Computed values

formula & symmetry & system & method & result \\
\hline
antifluorite Mg2Sn & Fm-3m & (111) surface & r2SCAN meta-GGA & ionization potential 3.39 eV \\
SnFeRh$_{2}$ & I4/mmm & - & G₀W₀@PBEsol & G0W0/PBEsol hot-electron lifetime at 2 eV 3.3 fs; electron inelastic mean free path at 2 eV (G0W0 on top of PBEsol) 3.0 nm; electron inelastic mean free path at 5 eV (G0W0 on top of PBEsol) 1.4 nm; τ$_{h}$ at 2 eV (G₀W₀, PBEsol starting point) 4.4 fs; hole inelastic mean free path at 2 eV (G0W0 on top of PBEsol) 1.0 nm; ratio of majority-spin to minority-spin electron inelastic mean free paths at 2 eV (G0W0 on PBEsol) 5.5 \\
Li3Sr3Ni4N4 & Immm & - & r2SCAN meta-GGA & formation energy -0.57 eV atom⁻¹ \\
AlSc$_{2}$B$_{2}$ & P-6m2 & - & r²SCAN, from the Fermi surface & average plasma frequency ω$_{p}$ 5.36 eV \\